Calculated properties

HSE gives cubic lead scandium tantalate (space group Fm-3m, no. 225) a calculated bandgap of 3.67 eV. rVV10 predicts that Mg4S2I3Br (space group Cm, no. 8) (remark: doubtful) has an electron band mass of 0.41 m₀. HSE predicts that Ca2SF2 (space group P-3m1, no. 164) has a unit-cell edge length a of 3.929 Å, a c-axis length of 6.516 Å, a mass density of 2.863 g/cm³ and a mean distance to the closest neighbouring atom of 2.446 Å. MACE-MPA-0 (machine-learned potential) gives NaPbTiBiO6 (space group F-43m) a formation energy of -1.78 eV per atom. LDA gives BaVCoP2 (space group I-4m2, no. 119) a density of states within about 0.2 eV of the Fermi energy of 0.935 states/eV per atom, a spin polarization near E_F of 22.12 %, a maximum spin magnetic moment on a single atom of 0.289 μB, a MAE (positive for easy axis) of -0.001 meV atom⁻¹, a magnetocrystalline anisotropy energy density (positive for an easy axis) of -0.010 MJ/m³ and an element-resolved orbital moment for the most magnetic element of 0.002 μB. GGA-PBEsol gives AgSnTlS3 (space group Cmcm) (+1.6% biaxial strain in the (001) plane, other dimensions held) (remark: doubtful) a k at 589 nm of 1.540. HSE06+D3 gives SiHBr3 (space group P63, no. 173) (P = 4 GPa) a calculated smallest direct gap of 5.653 eV. PET-OMat-S (machine-learned potential) gives Ni2Ag2Sn3 (space group Amm2, no. 38) an isotropic shear modulus μ (Hill approximation) of 19.90 GPa, a Young's modulus (Voigt–Reuss–Hill average) of 54.85 GPa, a Poisson's ratio ν_H in the Hill approximation of 0.379, a v_L (polycrystal) of 3.487 km s⁻¹, an isotropic aggregate V_S of 1.542 km s⁻¹ and a θ_D from elastic constants of 192.4 K. GGA-PBEsol gives Ni12AlSb3 (space group P4/mmm, no. 123) a single-crystal elastic constant C33 of 277.5 GPa, a single-crystal elastic constant C44 of 101.5 GPa, a Poisson's ratio ν_H in the Hill approximation of 0.309, a v_L (polycrystal) of 5.735 km s⁻¹, an isotropic aggregate V_S of 3.013 km s⁻¹ and a θ_D from elastic constants of 437.6 K. GGA-PBEsol predicts that V3FeAl2C2 (space group P3m1) (+2% biaxial strain in the (0001) plane, other dimensions held) has a net spin moment of 0.22 Bohr magnetons per atom. r2SCAN+rVV10 gives C4H12Br4FeP (space group F-43m) a maximum spin magnetic moment on a single atom of 3.860 μB. rev-vdW-DF2 gives C2N2Se2 (space group P212121, no. 19) a calculated bandgap of 2.13 eV. r²SCAN gives AuIn2 (space group Fm-3m) (+3% biaxial strain in the (110) plane) a density of states within about 0.2 eV of the Fermi energy of 0.344 states/eV per atom, an avg. Fermi velocity v_F of 11.59 10⁵ m/s, an E(ε) − E(0) of 11.48 meV atom⁻¹ and an average in-plane stress (σ_xx + σ_yy)/2 (tensile > 0) of 2.629 GPa. optB88-vdW gives chlorotrifluoromethane (CClF3) (space group Cmc21, no. 36) a mean atomic volume of 14.5 A^3/atom. r²SCAN predicts that Mg2Cd3ZnS6 (space group P2/m, no. 10) has a calculated bandgap of 0.75 eV. OFR2 predicts that Cs2NiF4 (space group I4/mmm, no. 139) has a net spin moment of 0.00 Bohr magnetons per atom.